- monoclinic Fr₂SiS₄ [No. 12]: r²SCAN+rVV10 zz component of the Si electric-field-gradient tensor in its principal axis system -4.23 ×10²¹ V/m², Si quadrupolar asymmetry parameter ηQ 0.33
- orthorhombic NpBa₂KS₅ [No. 71]: r²SCAN+rVV10 zz component of the K electric-field-gradient tensor in its principal axis system 1.22 ×10²¹ V/m², K quadrupolar asymmetry parameter ηQ 0.31, magnitude of CQ(K) 1.77 MHz, frequency of the uppermost K NQR line 0.901 MHz, zz component of the Ba electric-field-gradient tensor in its principal axis system -7.20 ×10²¹ V/m², Ba quadrupolar asymmetry parameter ηQ 0.21
- tetragonal Pt₂Mg₄Sr [No. 136]: r2SCAN zz component of the Sr electric-field-gradient tensor in its principal axis system 2.78 ×10²¹ V/m², Sr quadrupolar asymmetry parameter ηQ 0.06, magnitude of CQ(Sr) 20.5 MHz, frequency of the uppermost Sr NQR line 3.42 MHz, zz component of the Mg electric-field-gradient tensor in its principal axis system 1.84 ×10²¹ V/m², Mg quadrupolar asymmetry parameter ηQ 0.46
- monoclinic C₇H₅ClN₄O [No. 14]: r²SCAN+rVV10 zz component of the O electric-field-gradient tensor in its principal axis system 23.8 ×10²¹ V/m², O quadrupolar asymmetry parameter ηQ 0.50, magnitude of CQ(O) 14.7 MHz, frequency of the uppermost O NQR line 4.23 MHz, zz component of the Cl electric-field-gradient tensor in its principal axis system 40.0 ×10²¹ V/m², Cl quadrupolar asymmetry parameter ηQ 0.09
- tetragonal In₄Pd₂Sc [No. 123]: r2SCAN zz component of the Sc electric-field-gradient tensor in its principal axis system 0.46 ×10²¹ V/m², Sc quadrupolar asymmetry parameter ηQ 0.00, magnitude of CQ(Sc) 2.45 MHz, frequency of the uppermost Sc NQR line 0.526 MHz, zz component of the In electric-field-gradient tensor in its principal axis system 11.8 ×10²¹ V/m², In quadrupolar asymmetry parameter ηQ 0.45
- monoclinic CuAcS₂ [No. 14]: r2SCAN zz component of the Cu electric-field-gradient tensor in its principal axis system 9.29 ×10²¹ V/m², Cu quadrupolar asymmetry parameter ηQ 0.14, magnitude of CQ(Cu) 49.4 MHz, frequency of the uppermost Cu NQR line 24.8 MHz, zz component of the Ac electric-field-gradient tensor in its principal axis system -16.9 ×10²¹ V/m², Ac quadrupolar asymmetry parameter ηQ 0.43
- triclinic MnHCl₃ [No. 2]: r²SCAN+U+rVV10 zz component of the Mn electric-field-gradient tensor in its principal axis system 2.42 ×10²¹ V/m², Mn quadrupolar asymmetry parameter ηQ 0.36, magnitude of CQ(Mn) 19.3 MHz, frequency of the uppermost Mn NQR line 5.65 MHz, zz component of the H electric-field-gradient tensor in its principal axis system 1.82 ×10²¹ V/m², H quadrupolar asymmetry parameter ηQ 0.02
- trigonal C₁₀H₈N₄S [No. 154]: r²SCAN+rVV10 zz component of the S electric-field-gradient tensor in its principal axis system 15.7 ×10²¹ V/m², S quadrupolar asymmetry parameter ηQ 0.40, magnitude of CQ(S) 26.3 MHz, frequency of the uppermost S NQR line 13.5 MHz
- Rb3AlP2 [Ibam]: r²SCAN+rVV10 zz component of the Al electric-field-gradient tensor in its principal axis system -0.41 ×10²¹ V/m², Al quadrupolar asymmetry parameter ηQ 0.56, magnitude of CQ(Al) 1.46 MHz, frequency of the uppermost Al NQR line 0.416 MHz, zz component of the P electric-field-gradient tensor in its principal axis system -3.76 ×10²¹ V/m², P quadrupolar asymmetry parameter ηQ 0.09
- tetragonal Pt₆MnGe [No. 123]: r2SCAN zz component of the Mn electric-field-gradient tensor in its principal axis system 0.13 ×10²¹ V/m², Mn quadrupolar asymmetry parameter ηQ 0.90, magnitude of CQ(Mn) 1.06 MHz, frequency of the uppermost Mn NQR line 0.285 MHz, zz component of the Ge electric-field-gradient tensor in its principal axis system 0.13 ×10²¹ V/m², Ge quadrupolar asymmetry parameter ηQ 0.28
- orthorhombic Hg₃Cs₂Se₄ [No. 72]: r²SCAN+rVV10 zz component of the Cs electric-field-gradient tensor in its principal axis system 5.37 ×10²¹ V/m², Cs quadrupolar asymmetry parameter ηQ 0.35, magnitude of CQ(Cs) 0.445 MHz, frequency of the uppermost Cs NQR line 0.094 MHz, zz component of the Se electric-field-gradient tensor in its principal axis system -25.1 ×10²¹ V/m², Se quadrupolar asymmetry parameter ηQ 0.85
- triclinic ZnGe₁₃Si₁₇P [No. 1]: r2SCAN zz component of the Zn electric-field-gradient tensor in its principal axis system 1.61 ×10²¹ V/m², Zn quadrupolar asymmetry parameter ηQ 0.88, magnitude of CQ(Zn) 4.74 MHz, frequency of the uppermost Zn NQR line 1.28 MHz, zz component of the P electric-field-gradient tensor in its principal axis system -6.11 ×10²¹ V/m², P quadrupolar asymmetry parameter ηQ 0.17
- tetragonal AlNiON [No. 129]: r2SCAN zz component of the N electric-field-gradient tensor in its principal axis system -0.58 ×10²¹ V/m², N quadrupolar asymmetry parameter ηQ 0.00, magnitude of CQ(N) 0.287 MHz, frequency of the uppermost N NQR line 0.215 MHz
- monoclinic WSb₂S [No. 12]: r2SCAN zz component of the W electric-field-gradient tensor in its principal axis system -7.92 ×10²¹ V/m², W quadrupolar asymmetry parameter ηQ 0.85, zz component of the S electric-field-gradient tensor in its principal axis system -3.04 ×10²¹ V/m², S quadrupolar asymmetry parameter ηQ 0.01, magnitude of CQ(S) 5.10 MHz, frequency of the uppermost S NQR line 2.55 MHz
- orthorhombic UCrAgS₄ [No. 74]: r2SCAN zz component of the Ag electric-field-gradient tensor in its principal axis system -5.19 ×10²¹ V/m², Ag quadrupolar asymmetry parameter ηQ 0.42, zz component of the Cr electric-field-gradient tensor in its principal axis system -1.84 ×10²¹ V/m², Cr quadrupolar asymmetry parameter ηQ 0.13, magnitude of CQ(Cr) 6.67 MHz, frequency of the uppermost Cr NQR line 3.34 MHz
- Ca3AlN3 [P21/c]: r2SCAN zz component of the Al electric-field-gradient tensor in its principal axis system 2.02 ×10²¹ V/m², Al quadrupolar asymmetry parameter ηQ 0.21, magnitude of CQ(Al) 7.18 MHz, frequency of the uppermost Al NQR line 2.13 MHz
- TiCu5Au6 [Immm]: r2SCAN zz component of the Ti electric-field-gradient tensor in its principal axis system 0.92 ×10²¹ V/m², Ti quadrupolar asymmetry parameter ηQ 0.49, magnitude of CQ(Ti) 5.51 MHz, frequency of the uppermost Ti NQR line 1.15 MHz
- tetragonal AgCu₃Ba₂As₄ [No. 115]: r2SCAN zz component of the Ba electric-field-gradient tensor in its principal axis system 1.84 ×10²¹ V/m², Ba quadrupolar asymmetry parameter ηQ 0.10, magnitude of CQ(Ba) 10.5 MHz, frequency of the uppermost Ba NQR line 5.25 MHz, zz component of the Ag electric-field-gradient tensor in its principal axis system 1.52 ×10²¹ V/m², Ag quadrupolar asymmetry parameter ηQ 0.00
- monoclinic Y₄Sb₂AsS [No. 10]: r²SCAN+rVV10 zz component of the As electric-field-gradient tensor in its principal axis system -1.82 ×10²¹ V/m², As quadrupolar asymmetry parameter ηQ 0.98, magnitude of CQ(As) 13.7 MHz, frequency of the uppermost As NQR line 7.88 MHz, zz component of the S electric-field-gradient tensor in its principal axis system -1.19 ×10²¹ V/m², S quadrupolar asymmetry parameter ηQ 0.97
- orthorhombic AgSr₂GeSi₂ [No. 69]: r2SCAN zz component of the Si electric-field-gradient tensor in its principal axis system 1.84 ×10²¹ V/m², Si quadrupolar asymmetry parameter ηQ 0.41
- rhombohedral RaCo₂As₂O₈ [No. 148]: r²SCAN+U zz component of the Ra electric-field-gradient tensor in its principal axis system 26.1 ×10²¹ V/m², Ra quadrupolar asymmetry parameter ηQ 0.00, zz component of the Co electric-field-gradient tensor in its principal axis system 10.4 ×10²¹ V/m², Co quadrupolar asymmetry parameter ηQ 0.00, magnitude of CQ(Co) 106 MHz, frequency of the uppermost Co NQR line 22.7 MHz
- orthorhombic Al₉Fe₃Y₂ [No. 63]: r2SCAN zz component of the Y electric-field-gradient tensor in its principal axis system 2.46 ×10²¹ V/m², Y quadrupolar asymmetry parameter ηQ 0.53
- hexagonal ZnRhBa₂ [No. 194]: r²SCAN+rVV10 zz component of the Ba electric-field-gradient tensor in its principal axis system -1.95 ×10²¹ V/m², Ba quadrupolar asymmetry parameter ηQ 0.00, magnitude of CQ(Ba) 11.1 MHz, frequency of the uppermost Ba NQR line 5.55 MHz, zz component of the Rh electric-field-gradient tensor in its principal axis system 6.47 ×10²¹ V/m², Rh quadrupolar asymmetry parameter ηQ 0.00
- rhombohedral HfSc₃Ag₃Se₈ [No. 166]: r2SCAN zz component of the Ag electric-field-gradient tensor in its principal axis system -1.57 ×10²¹ V/m², Ag quadrupolar asymmetry parameter ηQ 0.32, zz component of the Sc electric-field-gradient tensor in its principal axis system 0.057 ×10²¹ V/m², Sc quadrupolar asymmetry parameter ηQ 0.52, magnitude of CQ(Sc) 0.302 MHz, frequency of the uppermost Sc NQR line 0.063 MHz